First-principles data

Within r2SCAN+rVV10, one Mn atom on free-standing monolayer h-BN with a single B vacancy, at 4% biaxial tension (remark: this method missed its lab check) is found to have a −ΔE_ads at the most stable site, relative to the free atom of 8.39 eV, a transition-state energy for penetration relative to the free atom of -8.20 eV, a most favourable site energy per Mn atom relative to bulk Mn of -4.93 eV, a transition-state energy of through-layer migration, bulk manganese as reference of -4.75 eV, a most favorable site energy, adatom on the perfect sheet as reference of -8.22 eV and an energy relative to an adatom on the pristine sheet at the transition state for passing through of -8.04 eV.
The substitutional-interstitial Si-C pair (Si on the Mo site) in molybdenum in Im-3m (108-site supercell, 2.40 Å apart, sharing no host neighbours, C beside 5 Mo) was studied in RPBE on rescaled r2SCAN geometries (remark: not checked against measurements; the interaction reaches far, so further shells and periodic images may matter), where its binding energy (positive for attraction) equals -0.695 eV.